DFT results

Calculations on ScFeCaO$_{4}$ [P4/nmm] with r2SCAN+U yield a formation energy of -2.70 eV atom⁻¹.